With r2SCAN+rVV10, we obtain for one HF molecule on free-standing graphene with a ten-atom hole (two fused rings) whose 8 rim atoms each carry one H (at the transition state for passing through) a harmonic wavenumber of the guest with the sheet held still (highest mode) of 3968 cm-1, a harmonic wavenumber of the guest with the sheet held still (2nd highest mode) of 216 cm-1, a harmonic wavenumber of the guest with the sheet held still (3rd highest mode) of 157 cm-1 and an imaginary wavenumber along the path with the sheet held still of 194 cm-1.
With r2SCAN+rVV10, we obtain for one H atom on free-standing monolayer h-BN with a divacancy (TS geometry for crossing the membrane) a harmonic wavenumber of the guest with the sheet held still (highest mode) of 3292 cm-1, a harmonic wavenumber of the guest with the sheet held still (2nd highest mode) of 1205 cm-1 and a harmonic wavenumber of the guest with the sheet held still (3rd highest mode) of 580 cm-1.
With r2SCAN+rVV10, we obtain for HF/porous h-BN (one molecule, free-standing monolayer, one six-atom ring removed, one H on each of the 6 pore-edge atoms) (TS geometry for crossing the membrane) a harmonic wavenumber of the guest with the sheet held still (highest mode) of 3309 cm-1, a harmonic wavenumber of the guest with the sheet held still (2nd highest mode) of 761 cm-1, a harmonic wavenumber of the guest with the sheet held still (3rd highest mode) of 566 cm-1, a harmonic wavenumber of the guest with the sheet held still (4th highest mode) of 270 cm-1 and a harmonic wavenumber of the guest with the sheet held still (5th highest mode) of 210 cm-1.
Calculations on a single Br atom on freestanding 1L h-BN with one V_B defect (TS geometry for crossing the membrane) with r2SCAN+rVV10 yield a harmonic wavenumber of the guest with the sheet held still (highest mode) of 300 cm-1 and a harmonic wavenumber of the guest with the sheet held still (2nd highest mode) of 223 cm-1.
Calculations on an individual P atom on a suspended, defect-free single-layer h-BN membrane (at its landing spot on the sheet) with r2SCAN+rVV10 (remark: within the noise) yield a harmonic wavenumber of the guest with the sheet held still (highest mode) of 60 cm-1, a harmonic wavenumber of the guest with the sheet held still (2nd highest mode) of 32 cm-1 and a harmonic wavenumber of the guest with the sheet held still (3rd highest mode) of 20 cm-1.
Calculations on an isolated neon atom on freestanding graphene with a one-ring, six-atom nanopore whose 6 rim carbons are replaced by oxygen (TS geometry for crossing the membrane) with r2SCAN+rVV10 (remark: within the noise) yield a harmonic wavenumber of the guest with the sheet held still (2nd highest mode) of 96 cm-1 and an imaginary wavenumber along the path with the sheet held still of 34 cm-1.